DFT results

With r²SCAN+rVV10 and r²SCAN, we obtain for trigonal W₃MoTe₄Se₄ (P3m1) (remark: signs depend on the cell's orientation) a piezoelectric strain constant d15 of 0.0 pC/N, a piezoelectric strain constant d22 of 0.4 pC/N, a piezoelectric strain constant d31 of 0.0 pC/N and a piezoelectric strain constant d33 of 0.1 pC/N.

Calculations on triclinic Ni₂FeGeO₆ (P1) with r²SCAN+U and HSE06 (remark: signs depend on the cell's orientation) yield a piezoelectric strain constant d11 of -2.5 pC/N, a piezoelectric strain constant d12 of 2.5 pC/N, a piezoelectric strain constant d13 of 0.6 pC/N, a piezoelectric strain constant d14 of 0.0 pC/N, a piezoelectric strain constant d15 of 13.3 pC/N and a piezoelectric strain constant d16 of 4.6 pC/N.

With DFT-r2SCAN, we obtain for hexagonal yttrium indium oxide (P6₃cm) (remark: signs depend on the cell's orientation) a piezoelectric strain constant d15 of 0.1 pC/N, a piezoelectric strain constant d31 of -0.1 pC/N and a piezoelectric strain constant d33 of 0.0 pC/N.

Calculations on CsCd(NO2)3 (R3) with DFT-r2SCAN (remark: signs depend on the cell's orientation) yield a piezoelectric strain constant d11 of 3.4 pC/N, a piezoelectric strain constant d14 of -0.8 pC/N, a piezoelectric strain constant d15 of -0.5 pC/N, a piezoelectric strain constant d22 of 0.4 pC/N, a piezoelectric strain constant d31 of -1.0 pC/N and a piezoelectric strain constant d33 of 1.1 pC/N.

Calculations on SnSiSe4 (P-42c) with r²SCAN+rVV10 and r²SCAN (remark: signs depend on the cell's orientation) yield a piezoelectric strain constant d14 of 2.8 pC/N and a piezoelectric strain constant d36 of 13.0 pC/N.

With DFT-r2SCAN, we obtain for monoclinic Ca₂WO₅ (C2) (remark: signs depend on the cell's orientation) a piezoelectric strain constant d34 of -1.0 pC/N and a piezoelectric strain constant d36 of -1.1 pC/N.

Calculations on monoclinic Ti₃O₃N₂ (Cm) with DFT-r2SCAN (remark: signs depend on the cell's orientation) yield a piezoelectric strain constant d11 of -0.6 pC/N, a piezoelectric strain constant d12 of -0.3 pC/N, a piezoelectric strain constant d13 of 1.3 pC/N, a piezoelectric strain constant d15 of 1.1 pC/N, a piezoelectric strain constant d24 of 1.8 pC/N and a piezoelectric strain constant d26 of 1.7 pC/N.

With r²SCAN+rVV10 and r²SCAN, we obtain for rhombohedral SnGe₄Te₄Se (R3m) (remark: signs depend on the cell's orientation) a piezoelectric strain constant d15 of 136 pC/N, a piezoelectric strain constant d22 of 42.9 pC/N, a piezoelectric strain constant d31 of -13.0 pC/N and a piezoelectric strain constant d33 of 66.9 pC/N.

Calculations on BaSi4O9 (P321) with DFT-r2SCAN (remark: signs depend on the cell's orientation) yield a piezoelectric strain constant d11 of -0.1 pC/N and a piezoelectric strain constant d14 of -0.3 pC/N.

With DFT-r2SCAN, we obtain for ZnHfN2 (P3m1) (remark: signs depend on the cell's orientation) a piezoelectric strain constant d15 of 17.6 pC/N, a piezoelectric strain constant d22 of -8.0 pC/N, a piezoelectric strain constant d31 of 0.3 pC/N and a piezoelectric strain constant d33 of -1.4 pC/N.

Calculations on orthorhombic Ca₂ScAlS₅ (Cmc2₁) with DFT-r2SCAN (remark: signs depend on the cell's orientation) yield a piezoelectric strain constant d15 of 8.0 pC/N, a piezoelectric strain constant d24 of 6.1 pC/N, a piezoelectric strain constant d31 of 1.3 pC/N, a piezoelectric strain constant d32 of -8.1 pC/N and a piezoelectric strain constant d33 of 19.6 pC/N.

Calculations on monoclinic BiSiF₇ (P2₁) with DFT-r2SCAN (remark: signs depend on the cell's orientation) yield a piezoelectric strain constant d34 of -3.9 pC/N and a piezoelectric strain constant d36 of -2.5 pC/N.

Calculations on triclinic V₉S₈ (P1) with r²SCAN+U and HSE06 (remark: signs depend on the cell's orientation) yield a piezoelectric strain constant d31 of -5.8 pC/N, a piezoelectric strain constant d32 of 0.3 pC/N, a piezoelectric strain constant d33 of -0.5 pC/N, a piezoelectric strain constant d34 of -25.5 pC/N, a piezoelectric strain constant d35 of 20.7 pC/N and a piezoelectric strain constant d36 of 7.7 pC/N.

With DFT-r2SCAN, we obtain for tetragonal Ba₂ZrTiN₄ (P4mm) (remark: signs depend on the cell's orientation) a piezoelectric strain constant d15 of -0.8 pC/N, a piezoelectric strain constant d31 of 4.8 pC/N and a piezoelectric strain constant d33 of -12.9 pC/N.

Calculations on orthorhombic silver thiogallate (AgGaS₂) (Pna2₁) with DFT-r2SCAN (remark: signs depend on the cell's orientation) yield a piezoelectric strain constant d15 of 8.8 pC/N, a piezoelectric strain constant d24 of 7.4 pC/N, a piezoelectric strain constant d31 of 3.3 pC/N, a piezoelectric strain constant d32 of 2.5 pC/N and a piezoelectric strain constant d33 of -5.0 pC/N.

With r²SCAN+rVV10 and r²SCAN, we obtain for orthorhombic Ba₂ZnP₂ (Cmc2₁) (remark: signs depend on the cell's orientation) a piezoelectric strain constant d15 of -1.8 pC/N, a piezoelectric strain constant d24 of -21.8 pC/N, a piezoelectric strain constant d31 of 0.2 pC/N, a piezoelectric strain constant d32 of -25.3 pC/N and a piezoelectric strain constant d33 of 23.8 pC/N.

With r²SCAN+U and HSE06, we obtain for orthorhombic Zn₃MnO₄ (Pmn2₁) (remark: signs depend on the cell's orientation) a piezoelectric strain constant d15 of 14.4 pC/N, a piezoelectric strain constant d24 of 14.5 pC/N, a piezoelectric strain constant d31 of 6.9 pC/N, a piezoelectric strain constant d32 of 7.1 pC/N and a piezoelectric strain constant d33 of -14.1 pC/N.

With DFT-r2SCAN, we obtain for CaTi(SO4)3 (R3c) (remark: signs depend on the cell's orientation) a piezoelectric strain constant d15 of -0.1 pC/N, a piezoelectric strain constant d22 of 3.1 pC/N, a piezoelectric strain constant d31 of -0.9 pC/N and a piezoelectric strain constant d33 of 4.5 pC/N.

With r²SCAN+U and HSE06, we obtain for rhombohedral NiCo₄VS₈ (R3m) (remark: signs depend on the cell's orientation) a piezoelectric strain constant d31 of 0.8 pC/N, a piezoelectric strain constant d32 of 1.9 pC/N, a piezoelectric strain constant d33 of -2.6 pC/N and a piezoelectric strain constant d35 of 4.3 pC/N.

With r²SCAN and PBEsol+U, we obtain for hexagonal Y₄MnOSe₆ (P6₃mc) (remark: signs depend on the cell's orientation) a piezoelectric strain constant d15 of -16.3 pC/N, a piezoelectric strain constant d31 of -0.1 pC/N and a piezoelectric strain constant d33 of -1.1 pC/N.

Calculations on orthorhombic LGSe with DFT-r2SCAN (remark: signs depend on the cell's orientation) yield a piezoelectric strain constant d15 of -6.2 pC/N, a piezoelectric strain constant d24 of -2.6 pC/N, a piezoelectric strain constant d31 of -0.8 pC/N, a piezoelectric strain constant d32 of -2.5 pC/N and a piezoelectric strain constant d33 of 2.4 pC/N.

Calculations on SeS (P1) with r²SCAN+rVV10 and r²SCAN (remark: signs depend on the cell's orientation) yield a piezoelectric strain constant d11 of -76.1 pC/N, a piezoelectric strain constant d12 of 61.3 pC/N, a piezoelectric strain constant d13 of 3.6 pC/N, a piezoelectric strain constant d14 of 51.2 pC/N, a piezoelectric strain constant d15 of 3.0 pC/N and a piezoelectric strain constant d16 of -10.8 pC/N.

With PBEsol+U, we obtain for tetragonal NiRhTeO₆ (P4₂nm) (remark: signs depend on the cell's orientation) a piezoelectric strain constant d15 of 5.3 pC/N, a piezoelectric strain constant d31 of 0.4 pC/N and a piezoelectric strain constant d33 of -0.9 pC/N.

With DFT-r2SCAN, we obtain for orthorhombic strontium metasilicate (SrSiO₃) (P2₁2₁2₁) (remark: signs depend on the cell's orientation) a piezoelectric strain constant d14 of -3.4 pC/N, a piezoelectric strain constant d25 of -1.0 pC/N and a piezoelectric strain constant d36 of -4.0 pC/N.